Computed values

- La4Ti2ReO12 in R-3: HSE06 theoretical smallest valence-to-conduction band separation at the same k-point 2.56 eV, D_calc 7.24 g/cc, decomposition energy ΔEd (compound minus competing phases) 57 meV per atom